Relaxed structures from a DFT study of these cases:
- an O vacancy with added N near the interface of HfO2/SiO2 on Si(001)
- an O vacancy near the interface of HfO2/SiO2 on Si(001)

They can include metastable forms and reference structures, such as a clean host or a free molecule. Learned potentials proposed many of the starting structures, and made any amorphous part.

A periodic cell (H4Hf33NO129Si122, net moment 1 μB), relaxed in r2SCAN:
289
Lattice="10.8885 0 0 0 10.8885 0 1.0762 -0.3654 37.9438" pbc="T T T"
O 2.879 2.74 0.126
O 8.342 8.121 0.179
Si 9.485 9.278 0.245
Si 4.058 3.866 0.27
Si 1.617 1.744 0.405
Si 2.029 7.059 0.359
Si 4.13 9.395 0.398
Si 7.224 6.98 0.481
Si 7.536 1.808 0.552
Si 9.211 3.587 0.585
Si 0.27 8.161 1.525
Si 2.856 0.062 1.595
Si 5.703 2.795 1.638
Si 8.512 0.031 1.7
Si 3.056 5.476 1.704
Si 5.66 8.207 1.728
Si 0.129 2.778 1.841
Si 8.34 5.395 1.776
Si 4.303 1.388 2.96
Si 9.816 6.804 2.979
Si 1.56 9.543 2.983
Si 7.063 9.583 3.033
Si 6.961 4.117 3.143
Si 1.592 4.17 3.057
Si 4.37 6.816 3.114
Si 9.813 1.307 3.18
Si 5.661 0.04 4.372
Si 8.382 2.72 4.43
Si 2.962 2.75 4.362
Si 0.247 5.503 4.428
Si 2.943 8.205 4.374
Si 8.435 8.174 4.352
Si 0.29 -0.037 4.479
Si 5.679 5.482 4.517
Si 1.641 1.385 5.778
Si 7.015 1.375 5.772
Si 4.292 4.091 5.785
Si 9.769 4.104 5.767
Si 7.089 6.849 5.794
Si 1.602 6.859 5.771
Si 9.766 9.508 5.775
Si 4.316 9.558 5.756
Si 8.401 0.007 7.099
Si 0.255 2.743 7.127
Si 5.669 2.737 7.132
Si 2.96 5.489 7.114
Si 0.233 8.174 7.149
Si 5.701 8.213 7.132
Si 2.983 0.035 7.157
Si 8.418 5.456 7.153
Si 4.347 1.395 8.531
Si 9.759 1.362 8.466
Si 1.622 4.133 8.473
Si 7.036 4.078 8.498
Si 4.343 6.821 8.483
Si 9.762 6.827 8.519
Si 1.596 9.542 8.489
Si 7.059 9.581 8.504
Si 11.096 -0.008 9.838
Si 8.379 2.681 9.85
Si 11.14 5.462 9.835
Si 2.99 8.198 9.833
Si 5.733 0.059 9.892
Si 3.004 2.813 9.851
Si 5.691 5.45 9.859
Si 8.392 8.204 9.87
Si 1.615 1.394 11.079
Si 9.762 4.063 11.125
Si 1.608 6.844 11.174
Si 7.032 6.822 11.213
Si 4.384 9.545 11.193
Si 4.382 4.121 11.305
Si 9.723 9.558 11.275
Si 7.056 1.387 11.354
Si 3.054 0.14 12.414
Si 11.087 2.652 12.43
Si 8.492 5.489 12.47
Si 2.945 5.516 12.565
Si 5.668 8.146 12.626
Si 11.176 8.218 12.553
Si 8.322 -0.083 12.755
Si 5.805 2.867 12.771
Si 1.579 4.019 13.707
Si 1.672 9.701 13.72
Si 9.754 1.372 13.925
Si 9.868 6.796 13.875
Si 4.387 1.353 13.966
Si 4.113 6.987 14.016
Si 7.239 4.478 14.173
Si 6.98 9.34 14.196
Si 2.687 2.517 15.079
Si 11.035 5.172 15.095
Si 0.541 0.258 15.151
Si 8.773 3.047 15.235
N 7.171 6.081 15.229
Si 3.212 8.85 15.239
Si 8.176 7.509 15.337
Si 5.119 10.381 15.27
Si 5.519 5.75 15.381
O 1.6 1.414 15.617
O 9.979 4.061 15.748
H 0.933 5.832 16.163
O 3.086 3.342 16.431
O 8.17 2.237 16.526
O 11.131 10.313 16.535
H 5.406 -0.1 16.676
O 2.394 8.686 16.683
O 4.971 5.634 16.903
O 8.665 7.794 16.907
Si 1.16 9.38 17.512
O 6.45 3.657 17.815
Si 7.803 2.767 18.011
Si 2.586 3.331 17.974
O 10.052 5.854 17.999
O 1.061 3.915 18.102
Si 9.663 7.415 18.145
O 11.038 8.266 18.101
Si 5.26 4.692 18.189
O 2.662 1.825 18.537
O 9.187 3.455 18.55
O 3.811 4.145 18.7
Si 10.498 4.444 18.667
O 1.817 10.225 18.729
O 7.315 1.58 18.976
O 5.907 5.575 19.37
Si 2.012 0.737 19.529
O 8.926 7.684 19.602
O 11.432 1.331 19.915
O 6.628 10.103 19.976
Si 7.475 0.593 20.239
O 10.727 4.716 20.235
O 9.082 0.327 20.371
O 2.887 0.562 20.874
Si 6.368 5.187 20.871
Si 10.339 1.062 21.049
O 7.814 4.533 21.112
Si 9.172 7.982 21.187
Hf 5.984 8.819 21.31
O 5.275 4.14 21.488
O 10.364 8.937 21.502
O 6.364 6.669 21.552
O 7.05 1.228 21.654
O 3.251 5.757 21.667
Hf 9.707 4.478 21.84
O 9.996 2.432 21.918
O 4.135 8.237 21.885
O 7.849 8.588 22.032
O 9.302 6.592 22.077
O 1.537 7.692 22.135
O 2.827 3.144 22.178
Si 3.868 4.363 22.214
O 10.95 0.267 22.328
Si 3.001 7.186 22.367
O 5.371 10.286 22.574
Hf 3.12 1.031 22.785
Hf 0.657 9.226 23.088
O 11.277 4.829 23.154
Hf 7.571 6.656 23.348
O 2.542 9.955 23.278
Hf 6.555 0.861 23.54
O 4.876 1.963 23.585
O 1.551 1.804 23.715
O 6.455 5.024 23.826
O 3.812 4.603 23.868
Hf 10.401 1.532 23.961
O 8.38 1.99 24.013
O 8.843 4.88 23.963
O 3.329 7.211 24.042
O 5.864 7.631 24.057
Hf 4.414 9.198 24.121
Hf 1.815 3.821 24.177
O 11.447 7.83 24.64
Hf 10.413 6.04 24.743
O 10.61 10.594 24.731
O 8.72 7.473 24.797
O 6.194 10.158 24.891
O 3.687 0.337 25.043
Hf 7.482 3.618 25.017
Hf 5.022 5.932 24.989
O 10.977 3.071 25.257
O 6.556 1.68 25.549
O 1.36 5.482 25.474
Hf 4.52 2.205 25.715
O 2.69 3.004 25.897
O 5.565 4.017 25.932
Hf 2.136 7.322 26.003
O 3.694 8.777 26.023
O 6.685 6.274 26.327
O 3.741 6.033 26.509
O 8.576 9.778 26.527
O 9.772 6.002 26.616
Hf 6.79 -0.239 26.758
O 1.43 0.776 26.846
Hf 8.277 7.596 26.791
Hf 10.499 10.421 26.785
O 7.976 3.762 26.908
O 1.257 9.119 26.861
Hf 2.996 10.477 26.895
O 9.902 1.455 27.03
Hf 0.918 2.716 27.159
O 4.667 0.89 27.343
O 6.471 8.818 27.555
Hf 6.492 4.92 27.898
O 9.951 7.955 28.022
O 1.924 6.908 28.066
O 7.244 1.137 28.19
O 10.369 3.916 28.202
O 2.223 3.797 28.316
Hf 8.856 2.497 28.375
O 4.887 3.671 28.458
Hf 3.358 5.479 28.491
O 8.005 6.177 28.555
Hf 9.937 5.858 28.752
O 5.205 6.393 28.848
O 2.754 9.723 28.856
O 10.605 10.339 28.872
Hf 11.706 8.517 28.972
Hf 5.579 1.882 29.205
O 0.912 1.873 29.345
O 7.284 3.475 29.404
Hf 5.748 8.334 29.389
O 5.388 10.488 29.655
O 3.71 1.51 29.895
O 11.053 6.943 30.11
Hf 2.343 2.977 30.198
O 9.264 1.884 30.269
O 2.887 5.119 30.378
O 7.366 8.216 30.366
Hf 3.581 10.364 30.515
Hf 10.886 0.495 30.581
O 9.527 4.668 30.74
O 4.385 8.475 30.884
O 0.918 9.367 30.879
O 5.841 2.501 31.235
Hf 7.917 3.249 31.393
O 1.93 0.863 31.604
O 1.045 3.691 31.654
Si 7.701 8.412 31.934
Si 10.567 4.508 31.958
O 3.496 3.388 32.065
O 7.062 4.933 32.073
Hf 11.156 7.873 32.134
O 9.163 7.852 32.194
O 9.87 0.095 32.272
O 2.386 7.216 32.256
O 7.45 9.959 32.312
Si 4.822 2.601 32.51
Hf 2.505 5.189 32.46
O 7.801 1.713 32.628
O 11.226 5.82 32.619
O 3.196 9.842 32.694
O 6.492 7.596 32.752
Si 8.399 0.252 32.92
O 4.247 1.121 32.883
O 4.716 5.949 32.943
Si 2.734 0.479 32.991
Hf 4.046 7.958 32.954
O 9.751 3.598 33.063
Si 6.367 5.943 33.091
O 5.438 3.316 33.84
O 11.192 8.724 33.922
O 1.917 0.783 34.315
O 2.429 5.206 34.421
O 8.258 0.071 34.544
O 7.181 5.843 34.502
Si 9.977 3.445 34.724
O 3.406 7.626 34.811
O 11.503 2.889 35.063
O 9.253 7.475 35.233
O 3.484 2.547 35.322
O 8.782 2.518 35.254
O 9.634 4.921 35.276
Si 1.953 1.964 35.439
Si 5.111 2.802 35.37
Si 2.435 6.461 35.438
Si 10.751 8.146 35.355
O 6.195 1.573 35.521
Si 8.481 6.068 35.466
Si 7.808 1.247 35.557
O 11.816 6.987 35.728
O 5.446 3.816 36.606
O 10.81 9.235 36.59
O 1.869 1.278 36.905
O 2.872 5.898 36.9
O 7.866 6.005 36.969
O 8.162 0.787 37.056
H 5.856 9.601 37.131
H 10.776 3.645 37.201
O 4.127 7.893 37.863

A periodic cell (H4Hf33NO129Si122, charge +1), relaxed in r2SCAN:
289
Lattice="10.8885 0 0 0 10.8885 0 1.0762 -0.3654 37.9438" pbc="T T T"
O 2.859 2.739 0.152
O 8.324 8.121 0.205
Si 9.47 9.274 0.233
Si 4.041 3.862 0.259
Si 2.013 7.049 0.341
Si 1.595 1.739 0.393
Si 4.114 9.393 0.387
Si 7.521 1.803 0.534
Si 7.208 6.973 0.47
Si 9.194 3.586 0.576
Si 0.253 8.151 1.52
Si 2.836 0.057 1.591
Si 5.685 2.786 1.632
Si 8.493 0.028 1.693
Si 3.036 5.469 1.702
Si 5.64 8.201 1.723
Si 0.106 2.771 1.838
Si 8.319 5.386 1.779
Si 4.281 1.383 2.949
Si 1.569 4.164 3.045
Si 9.795 6.8 2.971
Si 1.538 9.535 2.972
Si 7.043 9.579 3.019
Si 6.934 4.108 3.136
Si 4.348 6.811 3.104
Si 9.788 1.301 3.173
Si 8.412 8.172 4.349
Si 5.638 0.033 4.365
Si 2.937 2.742 4.358
Si 8.355 2.711 4.428
Si 0.221 5.494 4.424
Si 2.917 8.195 4.371
Si 5.65 5.471 4.515
Si 0.264 10.84 4.474
Si 4.293 9.548 5.74
Si 1.612 1.376 5.764
Si 6.987 1.366 5.766
Si 4.258 4.085 5.782
Si 9.74 4.097 5.755
Si 1.575 6.849 5.764
Si 7.064 6.84 5.778
Si 9.742 9.502 5.774
Si 2.957 0.022 7.145
Si 8.368 -0.001 7.106
Si 0.22 2.731 7.119
Si 5.641 2.733 7.13
Si 2.917 5.473 7.126
Si 8.396 5.454 7.147
Si 5.669 8.194 7.122
Si 0.21 8.164 7.153
Si 4.315 1.381 8.509
Si 9.724 1.367 8.461
Si 1.566 4.114 8.477
Si 7.004 4.089 8.482
Si 4.305 6.812 8.475
Si 9.744 6.812 8.52
Si 1.577 9.536 8.481
Si 7.032 9.546 8.489
Si 11.064 -0.014 9.828
Si 8.351 2.714 9.85
Si 2.954 2.782 9.838
Si 2.96 8.185 9.846
Si 5.696 0.023 9.865
Si 5.655 5.449 9.862
Si 11.098 5.445 9.876
Si 8.371 8.177 9.878
Si 1.567 1.378 11.079
Si 9.687 4.09 11.193
Si 1.589 6.825 11.19
Si 6.994 6.817 11.222
Si 4.358 9.533 11.193
Si 7.029 1.361 11.271
Si 4.318 4.102 11.264
Si 9.711 9.544 11.256
Si 2.973 0.084 12.428
Si 11.059 2.655 12.457
Si 2.956 5.518 12.596
Si 8.343 5.469 12.611
Si 11.12 8.173 12.57
Si 8.327 -0.035 12.695
Si 5.684 2.73 12.66
Si 5.689 8.175 12.657
Si 1.529 4.053 13.71
Si 1.672 9.592 13.751
Si 4.294 1.314 13.944
Si 9.78 1.316 13.936
Si 9.754 6.832 13.927
Si 7.002 4.127 14.029
Si 4.235 6.913 14.033
Si 7.02 9.473 14.15
Si 2.623 2.529 15.089
Si 10.944 5.196 15.099
Si 0.561 0.169 15.199
Si 8.714 2.973 15.214
Si 3.287 8.766 15.242
Si 5.122 10.402 15.255
Si 5.833 5.779 15.383
Si 8.282 7.845 15.531
O 1.561 1.394 15.588
O 9.845 4.087 15.656
N 7.078 6.77 15.699
H 0.855 5.805 16.18
O 3.029 3.339 16.425
O 8.168 2.197 16.532
O 11.239 10.237 16.596
H 5.401 -0.056 16.654
O 5.006 5.377 16.727
O 2.512 8.64 16.701
O 9.021 8.171 16.963
Si 1.32 9.349 17.581
O 6.45 3.568 17.87
Si 7.835 2.742 18.031
Si 2.568 3.382 17.984
O 10.044 5.929 17.979
O 1.044 3.974 18.083
Si 5.277 4.652 18.142
Si 9.825 7.519 18.224
O 11.281 8.231 18.279
O 9.203 3.501 18.498
O 2.665 1.887 18.557
O 3.8 4.2 18.673
Si 10.487 4.513 18.663
O 2.013 10.255 18.717
O 7.421 1.532 18.986
O 5.925 5.58 19.296
Si 2.08 0.763 19.547
O 9.018 7.75 19.634
O 0.57 1.266 19.891
O 6.657 10.09 19.983
O 10.714 4.77 20.227
Si 7.524 0.561 20.265
O 9.123 0.276 20.423
Si 6.379 5.203 20.811
O 2.949 0.604 20.888
Si 10.384 1.042 21.056
O 7.825 4.545 21.069
Si 9.197 8.007 21.233
Hf 5.992 8.82 21.32
O 5.281 4.169 21.443
O 6.381 6.679 21.506
O 10.367 8.971 21.583
O 7.079 1.222 21.659
O 3.25 5.771 21.663
Hf 9.706 4.476 21.84
O 10.028 2.433 21.889
O 4.141 8.246 21.876
O 9.318 6.596 22.083
O 7.856 8.589 22.053
O 2.847 3.156 22.175
Si 3.885 4.38 22.198
O 1.544 7.71 22.151
O 11.031 0.294 22.34
Si 3.009 7.199 22.369
O 5.385 10.296 22.582
Hf 3.151 1.051 22.808
O 11.286 4.826 23.145
Hf 0.69 9.247 23.127
Hf 7.577 6.656 23.335
O 2.579 9.969 23.29
Hf 6.575 0.864 23.547
O 4.904 1.979 23.593
O 1.583 1.826 23.737
O 6.466 5.027 23.819
O 3.835 4.618 23.854
O 8.855 4.878 23.945
Hf 10.429 1.553 23.96
O 8.404 2.001 24.006
O 3.342 7.224 24.045
O 5.875 7.634 24.035
Hf 4.432 9.208 24.129
Hf 1.841 3.843 24.175
Hf 10.425 6.045 24.733
O 11.457 7.841 24.66
O 10.63 10.615 24.735
O 8.726 7.466 24.788
O 6.213 10.16 24.897
Hf 7.498 3.622 25.013
Hf 5.035 5.94 24.983
O 3.71 0.355 25.055
O 10.992 3.089 25.259
O 1.375 5.494 25.466
O 6.58 1.685 25.553
Hf 4.54 2.217 25.73
O 2.711 3.023 25.899
O 5.584 4.028 25.929
Hf 2.15 7.33 26.008
O 3.71 8.786 26.03
O 6.695 6.285 26.322
O 3.754 6.037 26.507
O 8.597 9.78 26.522
O 9.782 6.003 26.607
Hf 6.813 -0.236 26.761
O 1.448 0.788 26.849
Hf 8.292 7.598 26.783
Hf 10.515 10.432 26.787
O 7.99 3.768 26.906
O 1.274 9.131 26.866
Hf 3.013 10.487 26.901
O 9.917 1.464 27.031
Hf 0.931 2.727 27.153
O 4.685 0.899 27.354
O 6.492 8.822 27.557
Hf 6.502 4.926 27.889
O 9.968 7.953 28.018
O 1.934 6.911 28.068
O 7.26 1.14 28.195
O 10.383 3.922 28.204
O 2.234 3.799 28.319
Hf 8.869 2.505 28.374
O 4.897 3.671 28.446
Hf 3.37 5.481 28.487
O 8.017 6.181 28.548
Hf 9.948 5.864 28.744
O 5.216 6.395 28.847
O 2.765 9.726 28.86
O 10.612 10.343 28.872
Hf 0.828 8.522 28.97
Hf 5.59 1.886 29.199
O 0.917 1.875 29.349
O 7.289 3.478 29.402
Hf 5.76 8.334 29.385
O 5.399 10.487 29.655
O 3.722 1.512 29.9
O 11.059 6.948 30.114
Hf 2.35 2.976 30.196
O 9.268 1.888 30.273
O 2.898 5.122 30.378
O 7.375 8.21 30.368
Hf 3.595 10.367 30.513
Hf 10.891 0.499 30.579
O 9.528 4.671 30.742
O 4.397 8.475 30.889
O 0.921 9.371 30.88
O 5.847 2.503 31.237
Hf 7.92 3.25 31.386
O 1.937 0.867 31.606
O 1.05 3.698 31.652
Si 7.703 8.414 31.935
Si 10.571 4.512 31.954
O 3.497 3.389 32.068
O 7.067 4.933 32.075
Hf 11.156 7.874 32.121
O 9.164 7.856 32.207
O 9.875 0.097 32.275
O 2.387 7.221 32.256
O 7.45 9.963 32.307
Hf 2.506 5.193 32.446
Si 4.824 2.604 32.505
O 7.805 1.72 32.637
O 11.227 5.823 32.621
O 3.205 9.845 32.699
O 6.494 7.598 32.756
Si 8.401 0.254 32.912
O 4.251 1.128 32.897
O 4.717 5.95 32.943
Hf 4.05 7.961 32.945
Si 2.739 0.481 32.988
O 9.758 3.599 33.065
Si 6.366 5.946 33.084
O 5.435 3.322 33.841
O 11.198 8.72 33.923
O 1.918 0.783 34.314
O 2.424 5.2 34.416
O 8.257 0.069 34.54
O 7.177 5.842 34.503
Si 9.976 3.445 34.718
O 3.409 7.625 34.815
O 11.499 2.891 35.075
O 9.253 7.471 35.247
O 3.481 2.545 35.34
O 8.786 2.517 35.265
O 9.632 4.917 35.284
Si 10.753 8.139 35.345
Si 1.948 1.965 35.429
Si 5.107 2.801 35.359
Si 2.435 6.459 35.423
Si 7.805 1.248 35.542
O 6.192 1.577 35.526
Si 8.479 6.063 35.456
O 11.82 6.989 35.745
O 5.434 3.811 36.609
O 10.798 9.23 36.59
O 1.855 1.276 36.903
O 2.869 5.886 36.893
O 8.148 0.78 37.049
O 7.859 5.998 36.965
H 5.841 9.6 37.124
H 10.774 3.66 37.204
O 4.107 7.891 37.873

A periodic cell (H4Hf33NO129Si122, charge +1), relaxed in r2SCAN:
289
Lattice="10.8885 0 0 0 10.8885 0 1.0762 -0.3654 37.9438" pbc="T T T"
O 2.887 2.748 0.142
O 8.35 8.131 0.196
Si 9.493 9.287 0.242
Si 4.066 3.875 0.266
Si 1.623 1.752 0.402
Si 2.037 7.067 0.354
Si 4.14 9.405 0.395
Si 7.545 1.817 0.548
Si 7.232 6.987 0.479
Si 9.221 3.597 0.582
Si 0.28 8.171 1.524
Si 2.866 0.072 1.594
Si 5.714 2.807 1.638
Si 8.522 0.042 1.698
Si 3.066 5.485 1.702
Si 5.669 8.216 1.727
Si 0.137 2.787 1.841
Si 8.35 5.403 1.775
Si 4.312 1.397 2.958
Si 9.825 6.812 2.978
Si 1.57 9.553 2.981
Si 7.072 9.592 3.03
Si 6.973 4.128 3.144
Si 1.602 4.179 3.054
Si 4.379 6.826 3.113
Si 9.822 1.317 3.18
Si 5.671 0.049 4.371
Si 8.393 2.729 4.429
Si 2.971 2.759 4.36
Si 0.257 5.511 4.426
Si 2.953 8.215 4.373
Si 8.444 8.184 4.35
Si 0.301 -0.027 4.478
Si 5.693 5.497 4.517
Si 1.651 1.396 5.779
Si 7.027 1.383 5.77
Si 4.307 4.1 5.778
Si 9.781 4.112 5.767
Si 1.613 6.867 5.768
Si 7.098 6.866 5.801
Si 9.777 9.517 5.771
Si 4.325 9.569 5.757
Si 8.414 0.018 7.096
Si 5.68 2.745 7.128
Si 0.265 2.752 7.131
Si 2.978 5.499 7.105
Si 0.244 8.182 7.144
Si 5.711 8.235 7.143
Si 2.993 0.044 7.159
Si 8.429 5.463 7.152
Si 4.361 1.406 8.531
Si 9.77 1.365 8.47
Si 1.647 4.143 8.465
Si 7.048 4.08 8.496
Si 4.35 6.831 8.482
Si 9.773 6.836 8.513
Si 1.604 9.548 8.488
Si 7.073 9.61 8.516
Si 11.108 -0.004 9.844
Si 0.279 5.474 9.816
Si 2.997 8.207 9.835
Si 5.749 0.096 9.916
Si 8.389 2.686 9.854
Si 3.016 2.816 9.851
Si 5.703 5.456 9.851
Si 8.404 8.217 9.866
Si 1.633 1.395 11.082
Si 9.81 4.055 11.092
Si 7.043 6.827 11.2
Si 1.604 6.863 11.18
Si 4.392 9.56 11.185
Si 4.391 4.138 11.302
Si 9.724 9.566 11.28
Si 7.072 1.426 11.406
Si 3.076 0.147 12.422
Si 11.1 2.644 12.428
Si 8.559 5.505 12.406
Si 2.921 5.492 12.551
Si 5.671 8.149 12.608
Si 11.17 8.229 12.571
Si 8.323 -0.095 12.778
Si 5.785 2.92 12.83
Si 1.587 3.998 13.721
Si 1.689 9.706 13.722
Si 9.784 1.344 13.921
Si 9.886 6.762 13.885
Si 4.398 1.345 14.002
Si 4.056 7.027 13.969
Si 7.385 4.43 14.083
Si 6.968 9.298 14.208
Si 2.694 2.504 15.104
Si 11.063 5.152 15.123
N 7.089 5.931 15.149
Si 0.556 0.249 15.161
Si 8.833 3.001 15.25
Si 8.14 7.41 15.314
Si 3.198 8.87 15.275
Si 5.134 10.367 15.306
Si 5.448 6.01 15.468
O 1.603 1.407 15.635
O 10.016 4.031 15.77
H 0.955 5.832 16.181
O 3.091 3.34 16.444
O 8.162 2.221 16.516
O 11.11 10.307 16.527
H 5.434 -0.125 16.711
O 2.363 8.676 16.694
O 4.949 5.66 16.933
O 8.58 7.662 16.892
Si 1.116 9.368 17.524
O 6.443 3.662 17.752
Si 7.788 2.756 18.007
Si 2.579 3.306 17.992
O 10.052 5.819 17.991
O 10.969 8.25 18.047
O 1.057 3.893 18.105
Si 9.618 7.365 18.143
Si 5.263 4.669 18.213
O 2.653 1.795 18.535
O 9.176 3.434 18.537
O 3.813 4.126 18.699
Si 10.492 4.416 18.684
O 1.771 10.208 18.737
O 7.266 1.587 18.97
O 5.927 5.553 19.369
Si 1.992 0.72 19.547
O 8.893 7.658 19.588
O 11.42 1.329 19.921
O 6.609 10.101 19.969
Si 7.451 0.593 20.237
O 10.718 4.696 20.241
O 9.063 0.345 20.336
O 2.875 0.541 20.878
Si 6.373 5.181 20.888
Si 10.314 1.06 21.05
O 7.814 4.515 21.106
Si 9.162 7.976 21.177
Hf 5.973 8.825 21.326
O 5.268 4.138 21.482
O 6.368 6.671 21.543
O 10.37 8.922 21.455
O 7.038 1.223 21.653
O 3.245 5.75 21.66
O 4.123 8.23 21.85
O 9.982 2.43 21.917
Hf 9.699 4.472 21.862
O 7.851 8.595 22.025
O 9.289 6.588 22.065
O 1.529 7.683 22.124
O 2.828 3.133 22.174
Si 3.862 4.358 22.216
O 10.903 0.25 22.327
Si 2.996 7.182 22.357
O 5.349 10.293 22.578
Hf 3.118 1.024 22.798
Hf 11.533 9.213 23.075
O 11.275 4.829 23.153
O 2.525 9.945 23.273
Hf 7.569 6.668 23.356
Hf 6.548 0.861 23.55
O 4.872 1.966 23.59
O 1.536 1.794 23.7
O 6.452 5.032 23.815
O 3.803 4.604 23.865
Hf 10.39 1.521 23.972
O 8.371 1.99 24.01
O 8.84 4.881 23.958
O 3.328 7.215 24.03
O 5.858 7.642 24.042
Hf 4.399 9.203 24.13
Hf 1.808 3.814 24.178
O 11.445 7.823 24.63
O 10.606 10.584 24.733
Hf 10.411 6.036 24.751
O 8.723 7.475 24.798
O 6.184 10.159 24.893
O 3.675 0.335 25.031
Hf 7.473 3.619 25.016
Hf 5.017 5.935 24.983
O 10.973 3.068 25.255
O 1.359 5.477 25.474
O 6.552 1.68 25.552
Hf 4.516 2.205 25.722
O 2.683 2.997 25.892
O 5.557 4.018 25.918
Hf 2.131 7.319 26.003
O 3.689 8.775 26.024
O 6.683 6.272 26.316
O 3.738 6.035 26.503
O 8.567 9.778 26.527
O 9.769 6.001 26.619
Hf 6.779 -0.244 26.765
O 1.423 0.774 26.844
Hf 8.273 7.598 26.796
Hf 10.49 10.417 26.789
O 7.97 3.762 26.904
O 1.251 9.115 26.858
Hf 2.985 10.475 26.897
O 9.895 1.453 27.025
Hf 0.912 2.714 27.164
O 4.661 0.88 27.338
O 6.469 8.809 27.554
Hf 6.488 4.922 27.896
O 9.945 7.956 28.022
O 1.919 6.905 28.063
O 7.239 1.136 28.19
O 10.363 3.914 28.202
O 2.222 3.793 28.313
Hf 8.851 2.495 28.375
O 4.887 3.663 28.443
Hf 3.353 5.478 28.489
O 7.999 6.18 28.552
Hf 9.932 5.857 28.757
O 5.202 6.388 28.844
O 2.747 9.723 28.853
O 10.601 10.339 28.873
Hf 11.702 8.517 28.972
Hf 5.577 1.882 29.207
O 0.908 1.872 29.343
O 7.282 3.478 29.402
Hf 5.748 8.329 29.392
O 5.383 10.482 29.648
O 3.709 1.508 29.894
O 11.05 6.943 30.11
Hf 2.341 2.975 30.199
O 9.259 1.884 30.268
O 2.886 5.117 30.376
O 7.366 8.217 30.369
Hf 3.577 10.362 30.512
Hf 10.884 0.495 30.582
O 9.526 4.67 30.741
O 4.381 8.472 30.883
O 0.918 9.368 30.878
O 5.841 2.501 31.234
Hf 7.915 3.251 31.393
O 1.929 0.867 31.605
O 1.045 3.693 31.654
Si 7.7 8.416 31.938
Si 10.567 4.511 31.958
O 3.496 3.39 32.065
O 7.062 4.933 32.076
Hf 11.155 7.874 32.133
O 9.163 7.856 32.2
O 9.87 0.098 32.274
O 2.386 7.217 32.257
O 7.449 9.962 32.316
Si 4.822 2.603 32.509
Hf 2.506 5.191 32.459
O 7.801 1.718 32.634
O 11.226 5.823 32.62
O 3.197 9.845 32.693
O 6.49 7.598 32.754
Si 8.398 0.255 32.922
O 4.247 1.124 32.888
O 4.716 5.951 32.947
Si 2.734 0.482 32.99
Hf 4.047 7.961 32.953
O 9.753 3.6 33.066
Si 6.367 5.946 33.092
O 5.439 3.319 33.84
O 11.198 8.725 33.924
O 1.921 0.787 34.318
O 2.426 5.208 34.423
O 8.26 0.075 34.548
O 7.183 5.847 34.505
Si 9.98 3.449 34.723
O 3.408 7.631 34.814
O 11.506 2.894 35.07
O 9.257 7.48 35.242
O 8.789 2.522 35.264
O 3.487 2.552 35.333
O 9.637 4.924 35.28
Si 1.956 1.969 35.437
Si 5.115 2.807 35.368
Si 2.437 6.465 35.436
Si 10.756 8.148 35.355
O 6.199 1.58 35.528
Si 8.485 6.072 35.464
Si 7.812 1.252 35.556
O 11.82 6.993 35.742
O 5.45 3.822 36.607
O 10.814 9.242 36.592
O 1.873 1.286 36.909
O 2.879 5.903 36.902
O 7.872 6.01 36.972
O 8.163 0.793 37.06
H 5.869 9.611 37.131
H 10.793 3.662 37.204
O 4.135 7.902 37.869
